r2SCAN predicts that rhombohedral BaRhInSn [R3m, no. 160] has an absorption of a small sphere in water (400 to 700 nm) of 25 μm²/μm³ and an absorption of a small sphere in water (700 to 1350 nm) of 9.1 μm²/μm³.

r2SCAN predicts that SrNi2GeAs [I4mm] has an absorption of a small sphere in water (400 to 700 nm) of 23 μm²/μm³ and an absorption of a small sphere in water (700 to 1350 nm) of 8.9 μm²/μm³.

r2SCAN gives tetragonal Y$_2$ScGa$_9$ [P4/mmm, no. 123] an absorption of a small sphere in water (400 to 700 nm) of 9.9 μm²/μm³ and an absorption of a small sphere in water (700 to 1350 nm) of 3.7 μm²/μm³.

r2SCAN gives Y3Ni7Al2 [R-3m] an absorption of a small sphere in water (400 to 700 nm) of 19 μm²/μm³ and an absorption of a small sphere in water (700 to 1350 nm) of 4.5 μm²/μm³.

r2SCAN gives tetragonal Mg$_2$In$_8$Sn [P4/mmm, no. 123] an absorption of a small sphere in water (400 to 700 nm) of 4.7 μm²/μm³ and an absorption of a small sphere in water (700 to 1350 nm) of 1.3 μm²/μm³.

r2SCAN gives Mn4Ir7Ge6 [Im-3m] an absorption of a small sphere in water (400 to 700 nm) of 9.2 μm²/μm³ and an absorption of a small sphere in water (700 to 1350 nm) of 4.7 μm²/μm³.

r2SCAN gives monoclinic Cu$_5$Ge [C2/m, no. 12] an absorption of a small sphere in water (400 to 700 nm) of 21 μm²/μm³ and an absorption of a small sphere in water (700 to 1350 nm) of 2.7 μm²/μm³.

r2SCAN predicts that rhombohedral Ta$_2$Nb$_3$Mo$_2$ [R$\bar{3}$m, no. 166] has an absorption of a small sphere in water (400 to 700 nm) of 12 μm²/μm³ and an absorption of a small sphere in water (700 to 1350 nm) of 4.3 μm²/μm³.

r2SCAN gives cubic LaMgPt$_4$ [F$\bar{4}$3m, no. 216] an absorption of a small sphere in water (400 to 700 nm) of 16 μm²/μm³ and an absorption of a small sphere in water (700 to 1350 nm) of 5.1 μm²/μm³.

r2SCAN gives rhombohedral Sc$_2$Rh$_4$ZnIn [R$\bar{3}$m, no. 166] an absorption of a small sphere in water (400 to 700 nm) of 18 μm²/μm³ and an absorption of a small sphere in water (700 to 1350 nm) of 4.7 μm²/μm³.

r2SCAN predicts that orthorhombic Sr$_3$Pt$_3$Zn$_8$ [Immm, no. 71] has an absorption of a small sphere in water (400 to 700 nm) of 25 μm²/μm³ and an absorption of a small sphere in water (700 to 1350 nm) of 5.7 μm²/μm³.

r2SCAN predicts that tetragonal LaNi$_2$SnAs [P4/nmm, no. 129] has an absorption of a small sphere in water (400 to 700 nm) of 19 μm²/μm³ and an absorption of a small sphere in water (700 to 1350 nm) of 6.7 μm²/μm³.

r2SCAN gives Ca2Ni3CuGa4 [P-4m2] an absorption of a small sphere in water (400 to 700 nm) of 25 μm²/μm³ and an absorption of a small sphere in water (700 to 1350 nm) of 4.6 μm²/μm³.

r2SCAN predicts that HfTiCoIr [F-43m] has an absorption of a small sphere in water (400 to 700 nm) of 9.9 μm²/μm³ and an absorption of a small sphere in water (700 to 1350 nm) of 6.0 μm²/μm³.

r2SCAN gives tetragonal Zr$_4$GaP [P4/mcc, no. 124] an absorption of a small sphere in water (400 to 700 nm) of 16 μm²/μm³ and an absorption of a small sphere in water (700 to 1350 nm) of 4.7 μm²/μm³.

r2SCAN gives monoclinic Pd$_6$AuAl$_2$ [C2/m, no. 12] an absorption of a small sphere in water (400 to 700 nm) of 19 μm²/μm³ and an absorption of a small sphere in water (700 to 1350 nm) of 5.0 μm²/μm³.